Simulation summary

| Formula | Symmetry | Case | Method | Remark | Result |
|---|---|---|---|---|---|
| reaction RuH2(PF3)4(g) + e⁻ → RuH2(PF3)3(g) + PF3⁻(g) | - | - | PBE0-D3(BJ)//ωB97X-D3(BJ) | not checked against measurements | thermodynamic threshold energy at 0 K 2.17 eV |
| H_i in a-In-Ga-Zn-O (In:Ga:Zn = 2:1:3) | - | net charge -1, hydroxide with Zn–O = 1.97 Å, Ga–O = 2.18 Å, In–O = 2.26 Å, shortest noncovalent H···O distance 1.6 Å | r2SCAN | a learned potential made the glass; this method's wavenumbers just missed their lab check | harmonic wavenumber of the O–H stretching mode 2810 cm^-1; r(O–H) 1.009 Å; Bader charge of the hydrogen atom 0.61 e |
| monoclinic ZrO2(-111) hydroxylated to 4.5 bridged OH groups/nm² | - | C atom (in C5H7O2; bonded to H and 2 C) of reacted acetylacetone (enol) (split into C5H7O2 (on Zr) and H (on O)), adsorbed at a surface density of 0.75 × 10¹⁴ per cm² | HSE06 ΔSCF on r²SCAN+rVV10 geometries | not checked against measurements; other products may be lower | BE(C 1s) − BE(C 1s of C bonded to H and 2 C in Hacac gas) -1.13 eV |
| a-Y2Si2O7 | - | reaction Si-O + H2O → Si-OH + H-O of one molecule with one Si-O bond, one site selected for a low-lying product, d(Si–O) = 1.7 Å, attacked Si with 4 O neighbors, leaving O with 2 Si and 1 Y, ∠ at O = 128° and 139° from this bond | transition-state theory on r²SCAN+rVV10 | not checked against measurements; a learned potential made the glass; other bonds change too; may be several orders of magnitude too high; the search is unsure in glasses with a metal; the highest of 3 saddles; the H passes by way of another atom; includes the molecule's move from another atom, where it may react more easily; rough, as the saddle's unstable mode wasn't resolved; no tunnelling or back reaction | common logarithm of the rate constant in s⁻¹ at T = 25 °C, given a molecule neighboring the bond -12.4 |
| amorphous In-Ga-Zn oxide (In:Ga:Zn = 3:2:1) | - | O atom (neighbours Ga at 1.85 Å (which has 3 O), Zn at 1.92 Å (4 O), In at 2.13 Å (5 O); 3.26 Å from the defect) at an O vacancy holding two H (charge +1; as H2; the missing O was bonded to 2 In, 1 Ga and 1 Zn; nearest metals Ga at 2.0 Å, Zn at 2.6 Å, In at 2.8 Å, In at 3.1 Å and In at 3.6 Å) | LAK on r²SCAN geometries | a learned potential made the glass; it may ionize in a larger cell; this form is never the stable one in HSE06 | site-projected s spin magnetisation (PAW sphere) 0.010 electrons; l = 1 projected spin population in the atom's PAW augmentation sphere 0.057 electrons |
| layered hexagonal GaN doped with 25 cat% Sc, held flat | - | σ = 0, single SQS configuration, Ga36Sc12N48 | HSE06 on r²SCAN+rVV10 geometries | this method missed its lab check | calculated energy band gap (counting any defect levels) 2.81 eV |
| Zn-Hf co-doped wurtzite AlN with 8.33% Zn and 8.33% Hf on the cation sites | - | (0001) growth plane, -2% biaxial strain, one quasi-random Al40Zn4Hf4N48 simulation cell, free of domain walls | r²SCAN+rVV10 | not checked against measurements | piezoelectric tensor element e33 1.40 C/m2; piezoelectric tensor element e31 -0.78 C/m2; piezoelectric tensor element e15 -0.46 C/m2; clamped-film piezoelectric coefficient e31,f -1.23 C/m2 |
| CH3CCH on (010)-oriented ScSi with a mixed Sc/Si terminating layer (crystal axes chosen so that c < a < b) | - | - | rev-vdW-DF2 | this method missed its lab check on binding energies | ΔG of adsorption at 200 °C and a pressure of 10 Pa, harmonic adsorbate model -0.53 eV; ΔG of adsorption at 300 °C and a pressure of 10 Pa, harmonic adsorbate model -0.26 eV; ΔG of adsorption at 400 °C and a pressure of 10 Pa, harmonic adsorbate model 0.01 eV |
| gaseous PtCl(CO)⁺ | - | singlet, cation of: carbonylchloroplatinum | ωB97M-V//ωB97X-D3(BJ) | - | E_el(S = 1) − E_el(S = 0) 0.38 eV |
| amorphous phase of In-Ga-Zn-O with 1:3:6 cation stoichiometry | - | In atom (bonded to 5 O at 2.08 to 2.63 Å), quenched, defect-free, sample ID 2 | LAK on r²SCAN geometries | such values missed their lab check, which had only other elements; a learned potential made the glass | ¹¹⁵In NMR quadrupolar coupling parameter C_Q 240 MHz |
| SiC (silicon carbide) | F-43m, No. 216 | Sn_Si at the (110) APB, after a lateral shift from the ideal structure, charge state 0 | r2SCAN | - | nearest-neighbor distance of Sn on the site nearest the fault plane 2.082 Å; d_NN(Sn) far from the fault 2.088 Å; relaxation volume far from the fault 9.6 Å³ |
| alpha-aluminum fluoride | - | O_i | r²SCAN with HSE06 band edges | a lower state may be missing; the guest may have taken a host atom's site | lowest stable net charge -2 e |
| Mo self-adatom on Mo(110) with 25 at.% Sb in the outermost layer | - | - | r²SCAN+rVV10 | not checked against measurements; the added element's arrangement is assumed | E_exch, barrier for swapping with a top-layer atom 0.379 eV |
| wurtzite AlN with Sr on 25% of the cation sites and Hf on 25% of the cation sites | - | stress-free, one quasi-random Al24Sr12Hf12N48 cell, single domain | r2SCAN | not checked against measurements | piezoelectric tensor element e33 1.65 C/m2; piezoelectric tensor element e31 -0.40 C/m2; piezoelectric tensor element e15 -0.30 C/m2; clamped-film piezoelectric coefficient e31,f -1.41 C/m2 |
| P42/nmc-phase ZrO2 whose cation sites are 6.25% Y and whose O sites are 1.56% vacant, the vacancies compensating the dopant | - | in-plane cell vectors of the polar phase's (001) plane scaled by 0% biaxial strain, own orientation of lowest energy, one special quasi-random Zr30Y2O63 cell | r²SCAN+rVV10 | this method missed its lab check | energy difference from the polar Pca2_1 film, E − E_film(Pca2_1) 8.1 meV per formula unit |
| beta-silicon nitride | P6_3/m, No. 176 | S_N, Wyckoff position 2c, 3-fold coordinated by Si, mean distance 1.73 Å, elemental reservoirs | rev-vdW-DF2 with HSE06 band edges | not converged with the cell's size; not checked against measurements | energy of defect formation with the Fermi level at the gap centre 4.23 eV; equilibrium charge state for a mid-gap Fermi level 1 e |
| interstitial F in amorphous InGaZnO4 | - | mean over 4 sites with 2 In around the defect's anion, Fermi level at the conduction band minimum, against ½F2 | HSE06 | a learned potential made the glass; not checked against measurements | defect formation energy E^f[X^q] for q = -1 -3.12 eV |
| YF3 (010) surface | - | ligand transfer F* + SiCl2(CH3)2 → Cl* + SiFCl(CH3)2, which hands Cl to a top Y atom (originally bonded to 8 F), in-plane supercell area: 1.66 nm2 | r²SCAN+rVV10 | the saddle covers only a later part of the step | q_TS(F) of the reacting atom (Bader) -0.90 e; q_TS(Si) of the reacting atom (Bader) 3.01 e; q_TS(Cl) of the reacting atom (Bader) -0.72 e |
| free pair of neutral hafnium and platinum atoms | - | lowest electronic state found, positive when Pt carries the partial positive charge | scalar-relativistic r²SCAN | - | electric dipole moment at an internuclear distance of 1.6 Å -0.48 D; electric dipole moment at an internuclear distance of 1.8 Å -1.17 D; electric dipole moment at an internuclear distance of 2 Å -1.89 D |
| H-passivated Si(110), one H per top Si | - | reaction Si-H* + HfCl4 → Si-HfCl3* + HCl (ligand exchange on a hydrogen-ended surface), 1.25 nm² simulation cell | r²SCAN+rVV10 | - | zero-point energy correction to the activation energy from the adsorbed state -0.04 eV; zero-point correction to E_TS, with the separated reactants as the zero of energy -0.03 eV; zero-point correction to E_ads before reaction 0.01 eV; ZPE contribution to the overall reaction energy, with reactants and products both at infinite separation -0.04 eV |
| the gas-phase ion-pair formation e⁻ + BCl2(dmp) → BCl2⁻ + dmp⁺ (rearranged) + e⁻ | - | dmp: 3-dimethylaminopropyl | ωB97M-V//ωB97X-D3(BJ) | not checked against measurements | thermodynamic threshold energy at 0 K 9.01 eV |
| transition state 3 of the SiF3-OSi(OH)F2 + HF2⁻ reaction in water (Si–O scission pathway, cluster model of SiO2) | - | 3 further explicit waters, etchant at 1 mol/L, associative path; at this point: Si-O breaks and H transfer | B3LYP-D4/C-PCM | - | Si–O distance to the leaving group 3.094 Å; imaginary-mode frequency ν_i (magnitude) 46 cm^-1 |
| F occupying the oxygen site in amorphous 3:1:1 In-Ga-Zn oxide | - | on the oxygen site formerly bound to gallium at 1.86 Å, zinc at 2.06 Å and indium at 2.34 and 2.48 Å | HSE06 | a learned potential made the glass; not checked against measurements; one site in one model | incorporation energy of ½F2 into the O vacancy (initial charge 0, final charge +1, Fermi energy at the CBM, negative if exothermic) -5.12 eV; incorporation energy of ½F2 into the O vacancy (initial charge +2, final charge +1, Fermi energy at the CBM, negative if exothermic) -3.32 eV |
| polar Pca2_1 Hf0.5Zr0.5O2(001) slab between the (110) faces of two molybdenum electrodes shorted together | - | down-polarized monodomain film of 8 cation planes, chemically ordered, abrupt contacts, mismatch taken up by straining the bcc Mo, cubic fluorite as the zero of P, top contact with a complete Y layer replacing the outermost cations and 1/2 O missing per cation replaced | r²SCAN+rVV10 | not checked against measurements | out-of-plane polarization at the film center normalized to the bulk value 67 % |
| S_Ge in a puckered GeS single layer without substrate | - | - | dielectric-dependent range-separated hybrid r²SCAN | an unsure charge correction; a charge is only barely stable; such values missed their lab check | (2+/+) level relative to the valence band maximum 0.45 eV; (2+/+) level's depth below the conduction band minimum 3.01 eV; vacuum-aligned ε(+2/+1) -5.69 eV |
| 2H-molybdenum ditelluride | - | Se_Te, each chemical potential set to the energy per atom of the pure element | rev-vdW-DF2 with HSE06 band edges | not checked against measurements | energy of defect formation with the Fermi level at the gap centre -0.54 eV; equilibrium charge state for a mid-gap Fermi level 0.00 e |
| reaction Ir(MeCp)(chd)* → Ir(cyclo[C(CH2)CHCHCHCH])(chd)* + H* on Ir(111) precovered with 5.0 O per nm² | - | 1.61 nm² cell, chd: 1,3-cyclohexadiene | RPBE//rev-vdW-DF2 | - | ΔE_TS relative to the clean surface (gas-phase reference for both) 0.12 eV |
| gaseous SiH3(OiPr) | - | - | PBE0-D3(BJ) | - | permanent electric dipole moment 1.23 D; highest occupied molecular orbital (HOMO) energy -8.05 eV; calculated frontier orbital energy gap 7.86 eV; vibrational zero-point energy 324.0 kJ mol⁻¹; standard-state entropy at 298 K 359 J/(mol K); harmonic vibrational frequency of the most intense IR band 976 cm^-1 |
| near-interface oxygen vacancy in a-SiO2/a-InGaZnO4, structural model 2 | - | at a depth of 0.5 Å in amorphous InGaZnO4 from interface 1, with 1 In, 1 Si and 1 Zn nearest neighbors | HISS | one site in one model; one charge is only metastable; the glass itself may hold the carrier; includes a wider rearrangement of the stack; not converged with the cell's size; a lower structure may be missing; the same calculation in HSE06 missed its lab check | (+2/+1) charge transition level above the a-InGaZnO4 VBM 3.72 eV |
| a Si dangling bond (backed by two O and one Si) near the interface of SiO2 on Si0.75Ge0.25(110) strained to Si | - | 1.4 Å into the amorphous SiO2 from interface 1, total charge 0, reaction: Si• + NH3 → Si-NH2 + H | HSE06 | one path at one site in one model; the released atom ends up bonded, not free; an end point may not be fully relaxed; the path dips below its end; not checked against measurements | reaction energy, ΔE -0.47 eV |
| near-interface V_O at the 4H-SiC(1-100)/SiO2 interface | - | a-SiO2 side, 1.2 Å from interface 2, site with 2 Si nearest neighbors | r2SCAN | one site in one model; the same calculation in HSE06 missed its lab check | defect effective U parameter centered on charge state +1 0.06 eV |
| the reaction Hf(HN(CH3)2)(NH2)* → Hf(NH2)* + HN(CH3)2* on Hf/N-terminated HfN(100) | - | - | optB88-vdW//rev-vdW-DF2 | the same calculation in rev-vdW-DF2 missed its lab check; the program warned about an electronic state; no saddle, as the path falls straight to the products | energy of the highest point on the proposed path relative to the adsorbed reactant 0.70 eV |